Calculated properties

formula  space group  system  theory  remark  result
cubic CoCu2  Fm-3m  (111) facet, film thickness 9.6 Å  GGA-PBE  doubtful: the cells may differ in a second way, such as a distortion that only some of them made, so their differences needn't come from the stated change  specific surface energy 0.19 J/m²
trigonal Cd3S2Se  P3m1  neutral cadmium self-interstitial (Cd_i), supercell of 36 atoms  HSE  -  theoretical maximum bandgap in the neighbourhood of the Fermi energy 1.047 eV
NiPd  P-3m1  -  AM05  -  D(E) averaged from about 0.4 eV below to about 0.4 eV above EF 1.584 states/eV per atom; spin polarization near EF -50.82 %; largest single-site spin moment (m_max) 0.762 Bohr magnetons
Ti4CS  I-4m2  -  PET-OMat-S (machine-learned potential)  -  B0 123 GPa